Calculated properties

formula  system  functional  remark  E$_{a}$ [eV]
bare Mo(110) surface  reaction Co(C5H5)(CO)* → Co(C5H5)* + CO* (further dissociation; following CoCp(CO)2 → Co(C5H5)(CO)* + CO*; the grafted Co is bonded to three Mo of the surface), surface cell area 1.12 nm²  rev-vdW-DF2//r2SCAN+rVV10  not checked against measurements; its electronic state is in doubt  0.29